{"compound": "hexagonal Ba3Ga2Al3", "space_group": "P63/mmc", "system": "structure optimized with r2SCAN", "method": "r2SCAN + Boltzmann transport with a constant mean free path", "remark": "not checked against measurements", "transverse orbital magnetoresistance Δρ/ρ at Bλ = 100 T nm (averaged over three axes) [%]": 2.1, "transverse orbital magnetoresistance Δρ/ρ at Bλ = 1000 T nm (averaged over three axes) [%]": 48, "orbital Δρ/ρ (B ∥ I, three-axis average, Bℓ = 100 T nm) [%]": 1.0, "orbital Δρ/ρ (B ∥ I, three-axis average, Bℓ = 1000 T nm) [%]": 14}
{"compound": "a-InGaZnO (In:Ga:Zn = 3:1:1)", "system": "O atom (bonded to 4 In; 3.95 Å from the defect) at interstitial H (charge +1; as a hydroxyl; nearest metals Zn at 2.4 Å, In at 2.6 Å, Ga at 2.7 Å, In at 3.1 Å and In at 3.1 Å)", "method": "r2SCAN", "remark": "such values missed their lab check; a learned potential made the glass", "¹⁷O quadrupolar coupling constant C_Q [MHz]": -1.82, "asymmetry parameter η of the electric field gradient tensor": 0.73}
{"compound": "one W atom on free-standing monolayer 1H-WS2 with one W vacancy", "system": "where it lands", "method": "r2SCAN+rVV10", "electrons lost by W according to Bader charge analysis [e]": 1.46, "site-projected moment of W (Hirshfeld scheme) [Bohr magnetons]": 0.00, "net magnetic moment (spin) [Bohr magnetons]": 0, "shortest tungsten–sulfur distance [Å]": 2.41, "shortest W-W separation [Å]": 3.17}
{"compound": "a-InGaZnO (In:Ga:Zn = 1:1:4)", "system": "Zn atom (bonded to 4 O; 2.84 Å from the defect) at an O vacancy (charge 0; the missing O was bonded to 1 Ga and 3 Zn; nearest metals Zn at 1.5 Å, Ga at 1.6 Å, Zn at 2.2 Å, Zn at 2.6 Å and Zn at 2.8 Å)", "method": "LAK on r2SCAN geometries", "remark": "such values missed their lab check; a learned potential made the glass; includes a lasting rearrangement of the glass", "nuclear quadrupole coupling constant C_Q of ⁶⁷Zn [MHz]": 54.4}
{"compound": "an isolated pair of neutral Be and Au atoms", "system": "lowest electronic state found, head-on collision, by centre-of-mass energy", "method": "scalar-relativistic PBE0", "remark": "not checked against measurements", "classical turning point at 1 eV [Å]": 1.531, "classical turning point at 3 eV [Å]": 1.443, "classical turning point at 10 eV [Å]": 1.271, "classical turning point at 30 eV [Å]": 1.060, "classical turning point at 100 eV [Å]": 0.817, "classical turning point at 300 eV [Å]": 0.597}
{"compound": "dissociative electron ionisation of an isolated PtCl3 molecule giving neutral PtCl2, Cl⁺ and 2 outgoing electrons", "method": "PBE0-D3(BJ)//ωB97X-D3(BJ)", "remark": "not checked against measurements", "minimum energy thermochemically required for the reaction at 0 K [eV]": 14.89}
{"compound": "R3m-phase InGaZnO4 doped on the In site at Ta/(Ta + In) = 11.1 at.% (1.4×10²¹ Ta atoms/cm³)", "system": "non-SOC calculation, crystal with distinct Ga and Zn layers, ordered array of charge-neutral dopants, undoped lattice constants from r2SCAN", "method": "HSE06 on r2SCAN geometries", "remark": "not checked against measurements", "Fermi level position above the CBM (pristine host, same electron density, compensating jellium) [eV]": 2.001}
{"compound": "cubic rocksalt (B1) AlN with lithium and vanadium substituting 4.17% and 4.17% of the cations, respectively", "system": "cell and ions relaxed to zero stress, single Al44Li2V2N48 SQS cell", "method": "LDA", "remark": "not checked against measurements", "lattice parameter a [Å]": 4.020}
{"compound": "CCHC(CC)CHCHCC(ads) → CCHCCHCHCC(ads) + C2(ads) on Ru(0001)", "method": "r2SCAN+rVV10//rev-vdW-DF2", "remark": "the same calculation in rev-vdW-DF2 missed its lab check", "ETS − EIS, with the adsorbed reactant as initial state [eV]": 1.43}
{"compound": "gas-phase dissociation MoO2Me → Mo(O)Me + O", "method": "PBE0-D3(BJ)//ωB97X-D3(BJ)", "remark": "not checked against measurements", "dissociation energy at 0 K [eV]": 6.32}
{"compound": "ZnInGaO4", "space_group": "R3m", "system": "Ta on Ga's site, ordered model, charge +2", "method": "HSE06", "remark": "its small supercell probably lowers the symmetry", "on-site spring constant k_min of tantalum in the most compliant direction [eV/Å²]": 32.5, "intermediate principal on-site spring constant k_mid of tantalum [eV/Å²]": 47.2, "maximum principal value of the onsite force-constant tensor Φii of the tantalum atom [eV/Å²]": 47.2}
{"compound": "gaseous Te(OH)(OEt)", "system": "name: ethoxo(hydroxo)tellurium", "method": "r2SCAN-D4//ωB97X-D3(BJ)", "remark": "not checked against measurements", "first vertical ionization energy [eV]": 8.16, "adiabatic ionization energy [eV]": 7.83, "electron affinity (adiabatic) [eV]": 1.26, "vertical detachment energy of the anion [eV]": 2.51}
{"compound": "amorphous In-Zn oxide (In:Zn = 1:3)", "system": "In atom (bonded to 5 O; 2.50 Å from the defect) at an O vacancy holding two H (charge +2; as one H on metal and a hydroxyl; the missing O was bonded to 1 In and 3 Zn; nearest metals Zn at 1.9 Å, Zn at 1.9 Å, In at 2.4 Å, Zn at 2.5 Å and Zn at 3.0 Å)", "method": "LAK on r2SCAN geometries", "remark": "such values missed their lab check, which had only other elements; a learned potential made the glass", "¹¹⁵In quadrupolar coupling constant C_Q [MHz]": 259}
{"compound": "clean W(110)", "system": "reaction Mo(CO)6 → Mo(CO)5* + CO* at a full inhibitor layer of 2,2,6,6-tetramethyl-3,5-heptanedione (enol) (bound by Hthd → C11H19O2* + ½ H2; 1.3 per nm²), 1.48 nm² surface unit cell, gas-phase pressure of 10 Pa", "method": "transition-state theory on optB88-vdW//r2SCAN+rVV10", "remark": "not checked against measurements; from a constrained structure, not a true saddle; its electronic state is in doubt; the rate leaves out the wait in a deeper state, so may be far too fast; the top may be a constrained point on the way into the layer; with estimated vibrations", "lg(r_net / s⁻¹) per site, competing pathways excluded, T = 150 °C": -10.7, "lg(r_net / s⁻¹) per site, competing pathways excluded, T = 250 °C": -9.1, "lg(r_net / s⁻¹) per site, competing pathways excluded, T = 350 °C": -8.0}
{"compound": "monolayer SnSe in the SnS structure", "system": "+1% in-plane biaxial strain, relaxed starting from a polar phase", "method": "HSE06 on r2SCAN+rVV10 geometries", "remark": "not checked against measurements", "2D in-plane polarization Pin [pC/m]": 313, "Z_eff per metal atom over its polar displacement [e]": 4.7}
{"compound": "short-circuited NiAl(001)/AlN(0001)/NiAl(001) capacitor with a wurtzite film and Al-terminated electrodes", "system": "8 cation planes thick, CsCl-type NiAl strained to fit the film, abrupt single-domain model, at the interface that the polarization points toward", "method": "r2SCAN+rVV10", "remark": "not checked against measurements; the electrode is strained by up to 6.0%", "2D density of Al_film–Al_electrode contact pairs [per nm²]": 12.0, "shortest interatomic distance between aluminum in the film and aluminum in the electrode [Å]": 2.68, "mean interfacial contact distance d(Al–Al) between film and electrode [Å]": 2.76}
{"compound": "dissociation of an isolated InCl2(PH3) molecule into InCl(PH3) and Cl⁻ upon capture of a free electron", "method": "CCSD(T)//ωB97X-D3(BJ)", "remark": "not checked against measurements", "minimum energy thermochemically required for the reaction at 0 K [eV]": -1.49}
{"compound": "reaction AlH3F* + TiF3* → TiHF3* + AlH2F* on the Al-terminated Al3Ti(110) surface", "method": "r2SCAN+rVV10//rev-vdW-DF2", "remark": "this method puts whole depositions too far uphill; may include the slab's own magnetism", "reaction energy with each species adsorbed separately [eV]": -0.53}
{"compound": "the reaction NH2* + O* → NH* + OH* on Si-terminated Mo3Si(110)", "method": "harmonic transition-state theory on r2SCAN+rVV10//rev-vdW-DF2", "remark": "the same calculation in rev-vdW-DF2 missed its lab check on barriers; a lower minimum lies just before the saddle", "log10(kf/s⁻¹) at 200 °C, per site at unit coverages": 6.9, "log10(kf/s⁻¹) at 300 °C, per site at unit coverages": 8.0, "log10(kf/s⁻¹) at 400 °C, per site at unit coverages": 8.8}
{"compound": "Ni–Pt pair (neutral atoms, isolated)", "system": "lowest state found, E_int/Vnn, with Vnn the nuclear repulsion energy", "method": "scalar-relativistic r2SCAN", "remark": "not checked against measurements", "Coulomb screening factor for atoms 0.8 Å apart": 0.0109, "Coulomb screening factor for atoms 0.9 Å apart": 0.00727}
{"compound": "the aqueous cleavage of the Al-O bond of [Al(H2O)5-OH2]³⁺ by water", "system": "3 further explicit waters, in pure water, water exchange", "method": "ωB97M-V/SMD//B3LYP-D4", "remark": "this method missed its lab check; continuum solvation is poor at so high a charge", "ΔGRC relative to isolated reactants (T = 25 °C) [kJ/mol]": -33.0, "relative Gibbs free energy of the Al–O cleavage TS at 25 °C (separated reactants = 0) [kJ/mol]": 25.8, "relative Gibbs energy of the post-reaction complex (25 °C, separated reactants as zero) [kJ/mol]": -29.9}
{"compound": "perovskite LaYO3", "system": "stress-free, space group Pnma", "method": "PBEsol", "remark": "not checked against measurements", "lowest Γ-point optical phonon frequency (20-atom cell, no LO-TO splitting) [cm⁻¹]": 61, "highest zone-centre optical phonon frequency in the 20-atom cell without LO-TO splitting [cm⁻¹]": 604}
{"compound": "near-interface oxygen vacancy in a-Al2O3/a-InGaZn4O7", "system": "5.2 Å into the a-Al2O3 from interface 1", "method": "HSE06", "remark": "one site in one model; shallow levels aren't counted; a nearby site is lower; a lower state of another sort isn't counted; includes a wider rearrangement of the stack; a lower structure may be missing", "charge state stable throughout the band gap of amorphous InGaZn4O7 [e]": 2}
{"compound": "an isolated pair of neutral As and Pd atoms", "system": "lowest electronic state found, positive if the Pd end is positive", "method": "scalar-relativistic r2SCAN", "permanent dipole moment (PDM) at R = 0.3 Å [D]": -1.98, "permanent dipole moment (PDM) at R = 0.35 Å [D]": -1.14, "permanent dipole moment (PDM) at R = 0.4 Å [D]": -0.85, "permanent dipole moment (PDM) at R = 0.45 Å [D]": -0.30, "permanent dipole moment (PDM) at R = 0.5 Å [D]": -1.58, "permanent dipole moment (PDM) at R = 0.6 Å [D]": -1.82}
{"compound": "Y(EtCp)3 adsorbed on α-cristobalite SiO2(101) with 4.9 single silanols per nm²", "system": "undissociated, 0.61 molecules/nm²", "method": "HSE06-D3//r2SCAN+rVV10", "remark": "the same calculation in r2SCAN+rVV10 missed its lab check", "Ead (negative values indicate attraction to the surface) [eV]": -1.39}
{"compound": "hcp Ru(10-11) with a thin melt-quenched TiN overlayer", "system": "44 at./nm² overlayer, 2-sample average, termination with as-cut d12 = 0.34 Å, surface cell A = 105 Å²", "method": "r2SCAN", "remark": "a learned potential made the layer", "mean Ru-N bond length between added atoms and substrate [Å]": 2.13, "mean Ru-Ti bond length between added atoms and substrate [Å]": 2.90}
{"compound": "H2O on the clean bixbyite Y2O3(111) surface", "system": "undissociated, 0.52 molecules/nm²", "method": "r2SCAN+rVV10", "remark": "at best metastable, as a reacted form is lower in r2SCAN+rVV10", "deformation energy of the substrate [eV]": 0.10, "molecular deformation energy on adsorption [eV]": 0.11, "interaction energy of the deformed adsorbate and surface [eV]": -1.24, "nonlocal dispersion contribution to the adsorption energy [eV]": -0.10, "change in zero-point energy upon adsorption [eV]": 0.06, "highest harmonic wavenumber of the adsorbate [cm⁻¹]": 3866}
{"compound": "bare TiN(100) surface", "system": "reaction SiMe3(OMe) → SiMe3* + OMe* (SiMe3(OMe) = methoxytrimethylsilane), 1.16 nm² surface unit cell", "method": "r2SCAN+rVV10", "remark": "not checked against measurements; the path is probably at a poor site", "reaction energy from the separated reactants to the adsorbed products [eV]": -0.79}
{"compound": "adsorbed HN(CH3)2 on Si-terminated TaSi2(10-12)", "method": "optB88-vdW//rev-vdW-DF2", "remark": "the same calculation in rev-vdW-DF2 missed its lab check on binding energies", "ΔG of adsorption at 200 °C and a pressure of 10 Pa, harmonic adsorbate model [eV]": 0.08, "ΔG of adsorption at 300 °C and a pressure of 10 Pa, harmonic adsorbate model [eV]": 0.33, "ΔG of adsorption at 400 °C and a pressure of 10 Pa, harmonic adsorbate model [eV]": 0.58}
{"compound": "InMe3 adsorbed on amorphous Si2N2O with 1.7 NH2, 3.4 OH and 3.4 NH per nm²", "system": "undissociated, 0.85 molecules/nm²", "method": "r2SCAN+rVV10", "remark": "not checked against measurements; one small patch, and a learned potential made the glass; the surface is metastable, as it has a lower form", "Ead (negative values indicate attraction to the surface) [eV]": -1.04}
{"compound": "dissociative electron ionisation of an isolated TiBr4 molecule giving neutral TiBr3, Br⁺ and 2 outgoing electrons", "method": "CCSD(T)//ωB97X-D3(BJ)", "remark": "not checked against measurements; some of this molecule's thresholds have a large triples correction", "minimum energy thermochemically required for the reaction at 0 K [eV]": 15.02}
{"compound": "a-InGaZnO (In:Ga:Zn = 2:1:2)", "system": "O atom (neighbours Ga at 1.85 Å (which has 3 O), Zn at 2.13 Å (5 O), Zn at 2.14 Å (5 O), In at 2.26 Å (5 O); 2.87 Å from the defect) at an O vacancy (charge +1; the missing O was bonded to 2 In, 1 Ga and 1 Zn; nearest metals Ga at 1.8 Å, Zn at 1.9 Å, In at 2.7 Å, In at 2.7 Å and Zn at 3.3 Å)", "method": "LAK on r2SCAN geometries", "remark": "a learned potential made the glass; this form is never the stable one in HSE06", "s-channel spin population in the atom's projector augmented-wave sphere [electrons]": 0.004, "p component of the local spin magnetization in the PAW sphere [electrons]": 0.048}